DFT results

Q: What does PBEsol give for monoclinic ordered Cs₁.₅KNa₀.₅As [C2/m, No. 12] (remark: doubtful: the cell and its end members may not have kept one structure)?
A: The energy of mixing from Cs3Na3As2 and Cs3K3As2 in the R-3m structure is -13.03 meV/atom.